Calculated properties

α-cristobalite SiO2(101) with 2.4 OSiMe3 and 2.4 OH per nm², band of the symmetric C-H stretch of CH3 bonded to Si (5 modes per cell) at the reacting site after the step O-H* + SiMe3(NMe2) → O-SiMe3* + HNMe2, 1.6 nm² cell
functional: rev-vdW-DF2
remark: such values missed their lab check in r2SCAN+rVV10; one of several forms of this termination; the product may have lower forms
harmonic vibrational frequency (intensity-weighted average): 2939 cm^-1